DFT results

- rhombohedral Ni3Se2(10-11)/1T-PdTe2(0001) interface: r²SCAN+rVV10 W_sep 0.74 J m⁻², shortest distance across the interface 2.55 Å, Φ(film) − Φ(substrate) -0.24 eV
- α-Ge3N4(10-10)/tetragonal PbTiO3(100) interface: r²SCAN+rVV10 W_sep 1.96 J m⁻², shortest distance across the interface 1.76 Å, interface dipole potential step ΔV 0.44 eV
- cubic InP(110)/hexagonal Al5C3N(0001) heterojunction: r²SCAN+rVV10 with HSE06 band edges valence band lineup (film measured from the substrate) -0.14 eV, conduction band lineup (film measured from the substrate) -1.06 eV
- 1L Bi2Se3/Pt(111) interface: r²SCAN+rVV10 with HSE06 band edges (remark: this method failed a lab check: a barrier's change between two contacts, against spectra) p-type barrier height 1.429 eV
- β-Mo2N(101)/orthorhombic Ag3Sn(021) interface: r²SCAN+rVV10 W_sep 3.53 J m⁻², shortest distance across the interface 2.83 Å, Φ(film) − Φ(substrate) -0.40 eV
- ZrSi(210)/W(110) interface: r²SCAN+rVV10 W_sep 4.12 J m⁻², adhesion energy Wad (capped at twice the metal's surface energy) 4.12 J m⁻², contact angle (CA) 87 deg, metal–substrate distance 1.90 Å
- Pm-3m FeRh(100) on P3121 Te(10-10): r²SCAN+rVV10 (remark: this method failed a lab check: work of separation) W_sep 2.58 J m⁻²
- P63/mmc Ti2AlN(0001) on Pnma BaCO3(100): r²SCAN+rVV10 with HSE06 band edges (remark: this method failed a lab check: a barrier's change between two metals on one substrate) n-type barrier height 2.05 eV, p-type barrier height 4.22 eV
- tetragonal ZrH2(101)/cubic CsF(100) interface: r²SCAN+rVV10 with HSE06 band edges (remark: this method failed a lab check: a barrier's change between two metals on one substrate) n-type barrier height 0.81 eV, p-type barrier height 6.54 eV
- Ge(100)–Ni2Ge interface: r²SCAN with HSE06 band edges n-type barrier height 0.67 eV, p-type barrier height -0.01 eV
- 3C-SiC(100)–ZrGa2 interface: DFT (r2SCAN) γ_int 2.05 J m⁻²
- γ-AgI(110)/cubic CdTe(110) heterojunction: r²SCAN+rVV10 with HSE06 band edges (remark: not checked against measurements) valence band lineup (film measured from the substrate) -0.34 eV, conduction band lineup (film measured from the substrate) 0.65 eV
- rhombohedral Pt2Te3(0001)/zircon-type ZrSiO4(100) interface: r²SCAN+rVV10 shortest distance across the interface 3.14 Å, interface dipole potential step ΔV -0.07 eV
- a-Al2O3 covered by Be3Mo: DFT (r2SCAN) (remark: a learned potential made the glass; this method failed a lab check: effective work function on HfO₂) metal gate effective work function 3.813 eV
- tetragonal InGaP2(001) [zincblende (100)]/tetragonal PrOCl(001) heterojunction: r²SCAN+rVV10 with HSE06 band edges (remark: 4f levels left out) valence band lineup (film measured from the substrate) 2.66 eV, conduction band lineup (film measured from the substrate) -1.45 eV
- β-Al0.25In0.25Ga1.5O3/β-(AlxGa1−x)2O3 (x = 0.25) heterostructure, (010) orientation, at the in-plane lattice constant of β-Ga2O3: a dielectric-dependent hybrid + SOC conduction band lineup (second layer measured from the first layer) 0.469 eV, calculated band gap Eg of the first layer 5.016 eV, calculated band gap Eg of the second layer 5.440 eV
- SiGe(100)–Ta3Sn interface: r²SCAN with HSE06 band edges (remark: this method failed its lab check) n-type barrier height 0.79 eV, p-type barrier height 0.25 eV
- RuB2(210)/Cu(001) interface: r²SCAN+rVV10 W_sep 3.14 J m⁻², adhesion energy Wad (capped at twice the metal's surface energy) 3.14 J m⁻², contact angle (CA) 56 deg, metal–substrate distance 1.13 Å
- I4/mcm Cr5B3(001) on P4/nmm SnO(001): r²SCAN+rVV10 (remark: this method failed a lab check: work of separation) W_sep 1.72 J m⁻²
- bcc Ta(100)/tetragonal Ba2HfS4(001) interface: r²SCAN+rVV10 with HSE06 band edges (remark: this method failed a lab check: a barrier's change between two metals on one substrate) n-type barrier height -1.00 eV, p-type barrier height 2.62 eV
- GaAs/In0.3125Ga0.6875As0.125P0.875 heterostructure, (001) orientation, at the in-plane lattice constant of GaAs: HSE06 + SOC conduction band lineup (second layer measured from the first layer) 0.195 eV, valence band lineup (first layer measured from the second layer) 0.342 eV, calculated band gap Eg of the first layer 1.304 eV, calculated band gap Eg of the second layer 1.842 eV
- 1L-PtSeTe/1L-MoxW1−xSe2 (x = 0.5): r²SCAN+rVV10 with HSE06 band edges (remark: this method failed a lab check: barrier for holes) valence band lineup (bottom layer measured from the top layer) -0.539 eV
- cubic Si(100)/tetragonal Pb2ZrTiO6(100) [perovskite (110)] interface: r²SCAN+rVV10 shortest distance across the interface 1.65 Å
- a-Hf0.5Si0.5O1.71N0.19/GaN interface: dielectric-dependent PBE0 (remark: a learned potential made the glass) calculated forbidden gap width of the dielectric 6.349 eV